DFT results

crystal, space group, system, method, remark, defect formation energy [eV]
Ca2PtPd3Al4, P-4m2, "neutral antisite calcium on the aluminum sublattice (site 3 of 3), 40-site supercell, all Δμ = 0 relative to the elemental phases", PET-MAD-S 1.6 (machine-learned potential), -, 1.6
ZrSn2O6, P-31m, "neutral tin self-interstitial, 27-site supercell, all Δμ = 0 relative to the elemental phases", HSE06, doubtful: it includes the strain energy of another functional's geometry, 6.3
In2Al6P5As3, P3m1, "neutral indium-site vacancy (next to 4 P), 64-site supercell, all Δμ = 0 relative to the elemental phases", MACE-MPA-0 (machine-learned potential), -, 2.9
CdAl2Te4, P-42m, "neutral aluminum-site vacancy, 28-site supercell, all Δμ = 0 relative to the elemental phases", HSE06, doubtful: it includes the strain energy of another functional's geometry, 3.3
NaSrCuF6, P312, "neutral fluorine-site vacancy, 27-site supercell, all Δμ = 0 relative to the elemental phases", r2SCAN, -, 2.5
Sr8Rh5, Pm-3m, "neutral strontium-site vacancy, 26-atom supercell, Sr-rich conditions", PBEsol, -, 1.8
Zr3Ni4Ge2Si2, C2/m, "neutral Ni-on-Ge antisite, 33-atom cell, from the pure elements", HSE06, doubtful: it includes the strain energy of another functional's geometry, 1.9
Y5Ru2Au, Fmmm, "neutral interstitial argon atom, 32-site supercell, all Δμ = 0 relative to the elemental phases", r2SCAN, -, 3.6
Ti2Ru, P4/mmm, "neutral titanium-site vacancy (13-fold site), 24-atom supercell, Ti-rich conditions", r2SCAN, -, 3.1
Ca3AsP2, P-62m, "neutral Ca-on-As antisite, 36-atom cell, from the pure elements", r2SCAN+rVV10, doubtful, 4.5
Ca2Ir3Si, R-3m, "neutral Ca vacancy, 24-atom cell, from the pure elements", PBEsol, -, 3.2
MnPt4PdAs, P4/mmm, "neutral palladium self-interstitial, 28-site supercell, all Δμ = 0 relative to the elemental phases", PET-OMat-S (machine-learned potential), -, 1.3
Ga2B5P6Sb, R3m, "neutral Ga-on-B antisite (site 1 of 5), 42-atom cell, from the pure elements", r2SCAN, -, -0.3
BaB2SiSe6, P1, "neutral Se vacancy (site 1 of 6), 30-atom cell, from the pure elements", PET-OMat-S+D3(BJ) (machine-learned potential), -, 2.1
Ta2O5, Cmmm, "neutral interstitial titanium atom, 28-site supercell, all Δμ = 0 relative to the elemental phases", PET-OMAD-S (machine-learned potential), -, 0.5
In2PSb, P3m1, "neutral indium-site vacancy (site 5 of 6), 36-site supercell, all Δμ = 0 relative to the elemental phases", AM05, doubtful: it includes the strain energy of another functional's geometry, 1.5
PdSe6Br2, P-1, "neutral selenium-site vacancy (site 2 of 3), 27-site supercell, all Δμ = 0 relative to the elemental phases", rVV10, -, 1.0
In2Al2N3P, Pm, "neutral Al-on-In antisite (next to 2 N and 2 P), under -2.4% of biaxial strain in the (001) plane (on the ordered crystal's own axes), 32-atom cell, from the pure elements", PBEsol, -, -3.0
Mg3BN3, P4/mmm, "neutral B vacancy, 56-atom cell, from the pure elements", HSE06, doubtful: it includes the strain energy of another functional's geometry, 6.2
NaLiNb2Se4, P-3m1, "neutral niobium-site vacancy, 32-site supercell, all Δμ = 0 relative to the elemental phases", PBEsol, -, 4.2
OsCd2C6N6, P-31m, "neutral nitrogen-site vacancy, 30-site supercell, all Δμ = 0 relative to the elemental phases", LDA, doubtful: it includes the strain energy of another functional's geometry, 5.1
312 MAX phase Zr3C2Sn, -, "neutral zirconium-site vacancy (6-fold site), 36-site supercell, all Δμ = 0 relative to the elemental phases", PET-MAD-S 1.6 (machine-learned potential), -, 6.9
In5AlAs4Sb2, P3m1, "neutral antisite indium on the arsenic sublattice (site 2 of 4), 36-site supercell, all Δμ = 0 relative to the elemental phases", SevenNet-0 (machine-learned potential), -, 1.4
Sc5PdGa4, P4/mmm, "neutral gallium-site vacancy (8-fold site), 40-site supercell, all Δμ = 0 relative to the elemental phases", r2SCAN, -, 1.2